Simulation summary

DFT (PBEsol) gives an ordered substitutional alloy with Ni occupying 1/16 of the Mo sites in Mo [Im-3m] (neutral Mo15Ni supercell, space group Pm-3m, uniaxial tension along [100], transverse stresses relaxed) a tensile Cauchy stress σ at a strain of 12.5% of 23.7 GPa and a tensile Cauchy stress σ at a strain of 15% of 20.5 GPa. RPBE gives GeTe [R3m] (polar rhombohedral structure, in tension along [10-1-1], other stresses relaxed) a tensile Cauchy stress σ at a strain of 1% of 0.22 GPa, a tensile Cauchy stress σ at a strain of 2.5% of 0.52 GPa, a tensile Cauchy stress σ at a strain of 5% of 0.76 GPa, a tensile Cauchy stress σ at a strain of 6.2% of 0.83 GPa, a tensile Cauchy stress σ at a strain of 7.5% of 0.87 GPa and a tensile Cauchy stress σ at a strain of 8.8% of 0.85 GPa. RPBE gives Ru [Fm-3m] (under uniaxial strain perpendicular to (110), in-plane lattice parameters fixed) a tensile Cauchy stress σ at a strain of 1.2% of 6.34 GPa and a tensile Cauchy stress σ at a strain of 3% of 14.6 GPa. DFT (PBEsol) gives NbAl3 [I4/mmm] (D022 structure, uniaxial tension along [100] at a constant hydrostatic pressure of 8 GPa, all other stress components relaxed, stress and strain measured from the hydrostatic state) a tensile Cauchy stress σ at a strain of 13.8% of 25.1 GPa and a tensile Cauchy stress σ at a strain of 14.4% of 25.2 GPa.